Task: estimate the LAK on r2SCAN geometries result for a Ga atom (bonded to 4 O at 1.83 to 1.85 Å) in low-density amorphous InGaZnO4 (5.53 g/cm³) (undefected host, quenched structure no. 4) (remark: such values missed their lab check; a learned potential made the glass).
Answer: quadrupole coupling C_Q of ⁷¹Ga 8.7 MHz